Calculated properties

[r2SCAN+U] BiCoTeO6 (space group P-31c): Bi 6s electron count per atom (filled states) = 1.8, VBM-referenced center of mass of the occupied Bi 6s partial DOS = -8.17 eV, Bi 6p electron count per atom (filled states) = 1.2, VBM-referenced center of mass of the occupied Bi 6p partial DOS = -4.39 eV, Co 3d electron count per atom (filled states) = 7.1, VBM-referenced center of mass of the occupied Co 3d partial DOS = -2.22 eV
[r²SCAN] La2Ni3SnGe4 (space group P-4m2): D(E_F) = 0.35 per eV per atom
[r²SCAN] TiVW6 (space group P4/mmm): D(E_F) = 0.51 per eV per atom
[r²SCAN] CuHgCr4S8 (space group F-43m): imaginary part of the interband dielectric function at 3 eV = 8.5, imaginary part of the interband dielectric function at 5 eV = 6.4
[r2SCAN+rVV10] Ba2CeAg2Se5 (space group C2/m): VB1–VB2 splitting = 0.10 eV
[r²SCAN] Ir2Zn3Sn2 (space group P63/mmc): Ir–Zn nearest-neighbor distance = 2.48 Å, shortest Zn–Zn bond length = 2.54 Å, Ir–Sn nearest-neighbor distance = 2.72 Å
[r²SCAN] SrZn2Al2 (space group I4/mmm): elastic stiffness constant C11 = 113 GPa, elastic stiffness constant C12 = 14.4 GPa, elastic stiffness constant C13 = 40.5 GPa, elastic stiffness constant C33 = 97.9 GPa, elastic stiffness constant C44 = 25.7 GPa, elastic stiffness constant C66 = 29.3 GPa
[r2SCAN+rVV10] Au4In2Bi3 (space group C2/m): unscreened Drude plasma frequency ħω_p = 5.56 eV, minimum unscreened plasma energy over polarizations = 4.40 eV, lowest plasmon energy = 10.20 eV, Q_LSP (−ε′/ε″) at 633 nm = 0.69, opaque-surface solar absorptance α_sol = 26 %, fraction of daylight transmitted by a 10-nm-thick film = 18 %